r2SCAN run on orthorhombic TmCrB4 (space group Pbam) finished: rigidity modulus = 219 GPa, Young modulus = 489 GPa
r2SCAN run on (1 1 1) tetragonal W3B2 surface (space group P4/mbm) finished: surface formation energy = 3.04 J/m^2
optB86b-vdW run on orthorhombic TaGa2 (space group Cmmm) finished: magnetization M = 0.00 μ_B/atom
anisotropic Eliashberg theory in r²SCAN run on tetragonal Y4ZrN5 (space group I4/mmm) finished: anisotropic Eliashberg Tc (r2SCAN, with any spin-orbit correction) = 7.7 K
derived from AMSET without the carriers' screening of phonons (r²SCAN's bands fitted to HSE06's, with spin-orbit coupling), and from the phonons' Boltzmann equation (r²SCAN) run on trigonal Ca9Sn3O2 (space group P-3m1) finished: maximum n-type thermoelectric figure of merit at 600 K (κL scaled from 300 K) = 0.381
G0W0 with the Wannier-Mott model (from r²SCAN) run on orthorhombic CdGeN2 (space group Pna21) (remark: with the binding by the Wannier-Mott model) finished: calculated Eg^opt (G0W0+BSE) = 2.24 eV, lowest zero-momentum exciton energy EX (G0W0/BSE) = 2.28 eV
r2SCAN run on tetragonal Fe6Al2C (space group P4/mmm) finished: spectral bandwidth of optical hyperbolicity = 0.00 eV, metric chroma (C*) = 5, perceptual lightness L* = 76, a* (+ red, − green) = -1, yellowness (b*) = 5, minimum plasma frequency over polarization directions = 1.46 eV
Boltzmann equation in PBEsol run on monoclinic CdSbS2Br (space group C2/m), temperature: 300 finished: mean κL at 300 K (BTE, PBEsol) = 0.88 W/m-K, lowest directional κL at 300 K from the PBEsol phonon Boltzmann transport equation = 0.53 W/m-K, ratio of κph in the most conductive direction to that in the least conductive (300 K, Boltzmann equation, PBEsol) = 2.63, mean relative phonon linewidth at 300 K (BTE, PBEsol) = 6.70 %, fraction of lattice thermal conductivity due to wave-like tunneling at 300 K from the Boltzmann transport equation with PBEsol = 25.50 %
Boltzmann equation in the hybrid HSE06 run on olivine-type CaYGaO4, temperature: 300 finished: direction-averaged lattice thermal conductivity κ_lat at 300 K from the HSE06 phonon BTE = 9.16 W/m-K, lowest directional lattice thermal conductivity at 300 K from the Boltzmann transport equation with HSE06 = 7.34 W/m-K, lattice thermal conductivity anisotropy ratio κ_max/κ_min at 300 K (BTE, HSE06) = 1.46, mean relative phonon linewidth at 300 K (BTE, HSE06) = 1.57 %, relative coherence contribution to the lattice thermal conductivity at 300 K (BTE, HSE06) = 4.83 %
r2SCAN run on monoclinic Al8SiO14 (space group Cm) finished: volumetric mass density = 3.53 g/cm³, energy above the convex hull of competing phases = 64 meV/atom, cohesive energy (E_coh) = 6.39 eV/atom
Boltzmann equation in r²SCAN+rVV10 run on monoclinic Mg2Cd2TeSe3 (space group C2) finished: Wigner coherence term as a fraction of the total lattice thermal conductivity at 300 K (r2SCAN, Boltzmann transport) = 1.68 %, lattice thermal conductivity anisotropy κ_max/κ_min at 300 K (dispersion-corrected r2SCAN) = 1.1, lowest directional κL at 300 K (r2SCAN+vdW) = 4.20 W/m-K, mean phonon Γ/ω (r2SCAN+vdW, 300 K) = 1.4 %, direction-averaged lattice contribution to the thermal conductivity at 300 K from Boltzmann transport theory at the r2SCAN level = 4.39 W/m-K
isotropic Eliashberg theory in r²SCAN run on orthorhombic Cu6Zn2Ge (space group Cmcm) finished: Tc (iso. Eliashberg, r2SCAN) = 0.0 K